{"formula": "ZrBe2", "sg": "Imma", "xc": "r²SCAN", "density [g/cm³]": 4.42, "energy above competing phases [meV/atom]": 48, "cohesive energy [eV/atom]": 4.59, "states at Fermi level [per eV per atom]": 0.63, "experiment": "ZrBe2 (P6/mmm): density = 4.429 g/cm³ (X-ray density)"}
{"formula": "Tl2O3", "sg": "R-3c", "case": "no spin", "xc": "GGA-PBE", "formation energy [eV per atom]": -0.6, "experiment": "Tl2O3 (Ia-3): formation enthalpy = -390.6 kJ/mol (298 K)"}
{"formula": "tetragonal Nb2WAu2", "sg": "#139", "xc": "r²SCAN", "volume [Å³ per atom]": 17}
{"formula": "hexagonal YNi4B", "sg": "#191", "xc": "GGA-PBE", "formation energy [eV per atom]": -0.5}
{"formula": "MnCo4Ga2Al", "sg": "I4/mmm", "xc": "r²SCAN", "density [g/cm³]": 8.24, "cohesive energy [eV/atom]": 4.19, "states at Fermi level [per eV per atom]": 0.67}
{"formula": "monoclinic Li2MnOF3", "sg": "#12", "xc": "r2SCAN+U", "density [g/cm³]": 3.29, "energy above competing phases [meV/atom]": 46}
{"formula": "W2Re2Os2BeB2", "sg": "Pbcn", "xc": "r²SCAN", "shear modulus [GPa]": 166, "Young's modulus [GPa]": 433}
{"formula": "monoclinic MnMoF5", "sg": "#15", "xc": "r2SCAN+U", "density [g/cm³]": 3.22, "energy above competing phases [meV/atom]": 113}